Simulation summary

crystal  space group  functional  result
Y2IrCu  Fm-3m  r2SCAN meta-GGA  mean Bader effective charge QB of Y 1.61 e; mean Bader effective charge QB of Ir -2.29 e; mean Bader effective charge QB of Cu -0.94 e
C13H12N4O4  P21  r²SCAN+rVV10  mean Bader effective charge QB of C 0.20 e; mean Bader effective charge QB of H 0.11 e; mean Bader effective charge QB of O -0.51 e; mean Bader effective charge QB of N -0.47 e
FeZn2Al  I4/mmm  r2SCAN meta-GGA  mean Bader effective charge QB of Fe -0.63 e; mean Bader effective charge QB of Zn -0.33 e; mean Bader effective charge QB of Al 1.29 e
Pd2In2Sn  Pmmn  r2SCAN meta-GGA  mean Bader effective charge QB of Pd -0.72 e; mean Bader effective charge QB of In 0.52 e; mean Bader effective charge QB of Sn 0.41 e
La4Ni3Al16  P4/mmm  r2SCAN meta-GGA  mean Bader effective charge QB of La 0.98 e; mean Bader effective charge QB of Ni -2.48 e; mean Bader effective charge QB of Al 0.22 e
RbCdSnBr6  P-31c  r²SCAN+rVV10  mean Bader effective charge QB of Rb 0.86 e; mean Bader effective charge QB of Cd 1.10 e; mean Bader effective charge QB of Sn 1.46 e; mean Bader effective charge QB of Br -0.57 e
BiIrS  P21/c  r2SCAN meta-GGA  mean Bader effective charge QB of Bi 0.67 e; mean Bader effective charge QB of Ir -0.12 e; mean Bader effective charge QB of S -0.54 e
Sc4SbTe3  I4/mmm  r²SCAN+rVV10  mean Bader effective charge QB of Sc 1.53 e; mean Bader effective charge QB of Sb -1.76 e; mean Bader effective charge QB of Te -1.46 e
Sr2MgWO6  C2/m  r2SCAN meta-GGA  mean Bader effective charge QB of Sr 1.64 e; mean Bader effective charge QB of Mg 1.76 e; mean Bader effective charge QB of W 3.13 e; mean Bader effective charge QB of O -1.36 e
Sr2IrN  I-42d  r²SCAN+rVV10  mean Bader effective charge QB of Sr 1.09 e; mean Bader effective charge QB of Ir -0.84 e; mean Bader effective charge QB of N -1.34 e
Sc4HfAg3  P4/mmm  r2SCAN meta-GGA  mean Bader effective charge QB of Sc 1.42 e; mean Bader effective charge QB of Hf -1.16 e; mean Bader effective charge QB of Ag -1.50 e
AgSCl5  Imma  r²SCAN+rVV10  mean Bader effective charge QB of Ag 0.67 e; mean Bader effective charge QB of S 0.81 e; mean Bader effective charge QB of Cl -0.30 e
Zr4RhIr  I422  r2SCAN meta-GGA  mean Bader effective charge QB of Zr 1.09 e; mean Bader effective charge QB of Rh -1.96 e; mean Bader effective charge QB of Ir -2.42 e
La3Ni2Sn7  Cmmm  r2SCAN meta-GGA  mean Bader effective charge QB of La 1.40 e; mean Bader effective charge QB of Ni -0.57 e; mean Bader effective charge QB of Sn -0.44 e
Zr2RhAl  Amm2  r2SCAN meta-GGA  mean Bader effective charge QB of Zr 1.32 e; mean Bader effective charge QB of Rh -2.15 e; mean Bader effective charge QB of Al -0.50 e
HfPd4Zn2Sn  P4/mmm  r2SCAN meta-GGA  mean Bader effective charge QB of Hf 1.81 e; mean Bader effective charge QB of Pd -0.78 e; mean Bader effective charge QB of Zn 0.32 e; mean Bader effective charge QB of Sn 0.65 e
monoclinic Cr3Se4  -  r2SCAN meta-GGA  mean Bader effective charge QB of Cr 1.20 e; mean Bader effective charge QB of Se -0.90 e
Y2RhPt5  Pbam  r2SCAN meta-GGA  mean Bader effective charge QB of Y 1.78 e; mean Bader effective charge QB of Rh -0.31 e; mean Bader effective charge QB of Pt -0.65 e
CeFe2Cl8  C2/m  r²SCAN+U+rVV10  mean Bader effective charge QB of Ce 2.18 e; mean Bader effective charge QB of Fe 1.37 e; mean Bader effective charge QB of Cl -0.61 e
Sr2Co2O5  P4/mmm  r²SCAN+U  mean Bader effective charge QB of Sr 1.61 e; mean Bader effective charge QB of Co 1.53 e; mean Bader effective charge QB of O -1.26 e
CsPbPO4  Pnma  r2SCAN meta-GGA  mean Bader effective charge QB of Cs 0.89 e; mean Bader effective charge QB of Pb 1.44 e; mean Bader effective charge QB of P 3.84 e; mean Bader effective charge QB of O -1.54 e
SrCaBi4  Pm  r²SCAN+rVV10  mean Bader effective charge QB of Sr 1.34 e; mean Bader effective charge QB of Ca 1.37 e; mean Bader effective charge QB of Bi -0.68 e
Ba2TmInSe5  Cmc21  r²SCAN+rVV10  mean Bader effective charge QB of Ba 1.46 e; mean Bader effective charge QB of Tm 1.90 e; mean Bader effective charge QB of In 1.10 e; mean Bader effective charge QB of Se -1.18 e
KNaS2O7  P-1  r2SCAN meta-GGA  mean Bader effective charge QB of K 0.91 e; mean Bader effective charge QB of Na 0.91 e; mean Bader effective charge QB of S 3.99 e; mean Bader effective charge QB of O -1.40 e